Computed values

monoclinic As2Se3 (space group P21/c), interstitial B, with the pure elements as reservoirs by r2SCAN+rVV10 with HSE06 band edges (remark: a lower state may be missing; not checked against measurements) -> E_form (EF at midgap) 1.39 eV, equilibrium charge state for a mid-gap Fermi level 1 e
amorphous oxide of In and Zn in the atomic ratio 1:1, Zn atom (bonded to 4 O; 3.26 Å from the defect) at an O vacancy (charge 0; the missing O was bonded to 3 In and 1 Zn; nearest metals Zn at 1.9 Å, In at 2.1 Å, In at 2.2 Å, In at 2.7 Å and Zn at 3.3 Å) by DFT (r2SCAN) (remark: not checked against measurements; a learned potential made the glass; the structure isn't a minimum in HSE06; it may ionize in a larger cell; with the core hole its sign may differ) -> initial-state contribution to the Zn 1s binding energy shift from the average over Zn atoms in the defect-free film -0.09 eV, initial-state ΔBE(Zn 1s) vs. the same atom without the defect 0.05 eV
bare Si(100) p(2×2) surface with tilted dimers, Cl atom (bonded to B; one of 3 alike) of intact adsorbed BCl3, adsorption density 0.85 nm⁻² by HSE06 ΔSCF on r2SCAN+rVV10 geometries (remark: not checked against measurements; at best metastable, as a reacted form is lower) -> ΔBE(Cl 2p3/2) vs. Cl bonded to B in BCl3(g) -3.71 eV
the reaction CHCCHCC* → CHCC* + CHC* on Al/Co-terminated CoAl(110) by r2SCAN+rVV10//rev-vdW-DF2 (remark: the same calculation in rev-vdW-DF2 missed its lab check; the slab's lower magnetic state isn't used) -> reaction barrier measured from the adsorbed reactant 1.66 eV